- Ru5V3 (Pbam), substitutional Fe on the vanadium site (Fe_V) (8-fold site), substituted fraction x = 1/12: GGA-PBEsol substitution energy 1.1 eV